* Tl4NpSe4 in C2/m: HSE06 computed bandgap 1.2 eV
* C17H12ClNO in P-1: r2SCAN+rVV10 unsigned quadrupole coupling constant (QCC) of N 2.13 MHz, highest nuclear quadrupole resonance frequency of nitrogen 1.95 MHz, principal component of the electric field gradient at the chlorine site 34.3 ×10²¹ V/m², asymmetry parameter of the electric field gradient at Cl 0.12, unsigned quadrupole coupling constant (QCC) of Cl 67.8 MHz, highest nuclear quadrupole resonance frequency of chlorine 34.0 MHz
* AgTa2Te4 in Pm: r2SCAN+rVV10 Re ε_r at 633 nm wavelength 9.5, imaginary part of the dielectric function at 633 nm 9.5
* InPaGe2O8 in I-4m2: r²SCAN computed spin-orbit-corrected direct band-gap energy 3.33 eV
* K4(Se2)(SeH)2 in C2/m: r2SCAN+rVV10 mean Bader charge on potassium atoms 0.81 e, mean Bader charge on hydrogen atoms -0.13 e, mean Bader charge on selenium atoms -0.74 e
* AgIn2SbTe2 in I-4m2: r2SCAN+rVV10 elastic stiffness C11 71.7 GPa, elastic stiffness C12 25.1 GPa, elastic stiffness C13 37.9 GPa, elastic stiffness C33 58.1 GPa, elastic stiffness C44 20.6 GPa, elastic stiffness C66 9.8 GPa
* Mg6Ga2Al in C2/m: r²SCAN spectral width of the hyperbolic regime 0.00 eV, average interband contribution to Im(ε) in the 800–2500 nm range 69
* Zr4SnC2Bi in P-6m2: r²SCAN elastic stiffness C11 217 GPa, elastic stiffness C12 87.0 GPa, elastic stiffness C13 83.1 GPa, elastic stiffness C33 225 GPa, elastic stiffness C44 82.1 GPa